Simulation summary

With r2SCAN, we obtain for Ga substituting for Au (site 3 of 4) in PdAu9Ag2 (P4/mmm, no. 123) (sublattice concentration 1/36) a substitutional energy of -0.10 eV.